{"compound": "Se", "space_group": "Pm-3m", "method": "PBEsol", "remark": "doubtful: it includes the strain energy of another functional's geometry", "energy relative to the P3121 structure [meV/atom]": 95.56}